DFT results

Crystal	System	Functional	Remark	Result
Si dangling bond (backed by two Si and one O) near the interface of SiO2 on Si(001) under 1.5% biaxial tension	depth in Si = 0.8 Å, relative to interface 2	HSE06	one site in one model; one charge is only metastable; this method failed its lab check	vertical charge transition level above the Si VBM (charge -1 → 0) 0.82 eV; Franck-Condon relaxation energy in charge state 0 after the vertical transition from -1 0.41 eV; 1D configuration coordinate offset ΔQ, charge states 0/-1 6.1 amu^½ Å
near-interface V_O in a Hf₀.₅Zr₀.₅O₂/SiO₂/Si(001) heterostructure	0.1 Å into the amorphous SiO2 from interface 3, the second interface of SiO2 with Hf0.5Zr0.5O2, at a site bonded to 2 Hf + 1 Zr	HSE06	one site in one model; this method missed its lab check	vertical charge transition level above the Si VBM (charge +1 → 0) 1.26 eV; Franck-Condon relaxation energy in charge state 0 after the vertical transition from +1 0.90 eV; 1D configuration coordinate offset ΔQ, charge states +1/0 4.2 amu^½ Å
a Si vacancy near the interface of Si4O5N2 on Si(001)	8.9 Å into the Si from interface 2, at a site bonded to 4 Si	HSE06	one site in one model; a nearby site is lower; a lower state of another sort isn't counted; the defect moves or rebonds away from this site; this method missed its lab check; includes rebonding	vertical charge transition level above the Si VBM (charge -1 → -2) 1.25 eV; Franck-Condon relaxation energy in charge state -2 after the vertical transition from -1 0.28 eV; vertical charge transition level above the Si VBM (charge -2 → -1) 0.76 eV; Franck-Condon relaxation energy in charge state -1 after the vertical transition from -2 0.21 eV; 1D configuration coordinate offset ΔQ, charge states -1/-2 7.9 amu^½ Å
three-coordinate Si site (bonded to 2 Si and 1 O) close to the interface in the Si(001)/nitrided SiO₂ IL/HfO₂ stack	in the silicon, 0.4 Å away from interface 1 with SiO₂, top (001) face	HSE06	one site in one model; this method failed its lab check	vertical charge transition level above the Si VBM (charge +1 → 0) 0.76 eV; Franck-Condon relaxation energy in charge state 0 after the vertical transition from +1 0.47 eV; 1D configuration coordinate offset ΔQ, charge states +1/0 3.5 amu^½ Å